First-principles data

When the gas-phase dissociation CNMe → NMe + C (parent molecule: methyl isocyanide) is calculated with B2GP-PLYP-D3(BJ)//ωB97X-D3(BJ) (remark: not checked against measurements), the energy required to break the bond at T = 0 K is 8.70 eV.
When the reaction RuHF3(g) → RuF3(g) + H(g) is calculated with ωB97M-V//ωB97X-D3(BJ) (remark: not checked against measurements; a ground state's spin is unsure), the energy required to break the bond at T = 0 K is 2.31 eV.